Calculated properties

cubic spinel ZnGa₂O₄, substitutional beryllium impurity at the zinc site, substitution level 1/4
functional: r2SCAN+rVV10
substitution energy: -1.41 eV

CoGa₄Al (I4/mcm, No. 140), substitutional zinc impurity at the aluminum site, substitution level 1/4
functional: PET-OMat-S (machine-learned potential)
substitution energy: 0.34 eV

SnMoSe4, Te substituting for Se (next to 2 Mo and 1 Sn) in a sheet, 1 in 24
functional: LDA
remark: doubtful: it includes the strain energy of another functional's geometry
substitution energy: 0.52 eV

FeSeO₃F (P2₁/c, No. 14), substitutional sulfur impurity at the oxygen site (site 1 of 3), substitution level 1/24
functional: r2SCAN+rVV10
remark: not the ground state; doubtful: it includes the strain energy of another functional's geometry
substitution energy: 2.67 eV

Y₂ScTe₂ (P4/mbm, No. 127), substitutional titanium impurity at the yttrium site, substitution level 1/12
functional: r2SCAN+SOC
substitution energy: 1.72 eV

ordered Cd₀.₁₂₅Hg₀.₃₇₅Zn₀.₅S (P3m1, No. 156), substitutional gallium impurity at the zinc site (site 2 of 4), substitution level 1/12
functional: PET-OMat-S+D3(BJ) (machine-learned potential)
substitution energy: 0.71 eV

Ta2NbCN2 (P3m1), B substituting for N (next to 6 Ta), 1 in 8
functional: r²SCAN
substitution energy: 3.64 eV

Ba₅Ag₂Sn (Fmmm, No. 69), substitutional lead impurity at the silver site, substitution level 1/8
functional: LDA
remark: doubtful: it includes the strain energy of another functional's geometry
substitution energy: -1.03 eV

δ-HfN, substitutional arsenic impurity at the nitrogen site, substitution level 1/27
functional: GGA-PBEsol
substitution energy: 5.33 eV

Sb₂AsS₂ (C2/m, No. 12), substitutional molybdenum impurity at the antimony site (3-fold site), substitution level 1/12
functional: LDA
remark: doubtful: it includes the strain energy of another functional's geometry
substitution energy: 1.87 eV

Sr₃SiO₅ (I4/mcm, No. 140), substitutional potassium impurity at the strontium site (8-fold site), substitution level 1/12
functional: SevenNet-0 (machine-learned potential)
substitution energy: 3.40 eV

In2CuAu3Sn3 (P3m1), Mg substituting for In (4-fold site), 1 in 8
functional: HSE06
remark: doubtful
substitution energy: -0.70 eV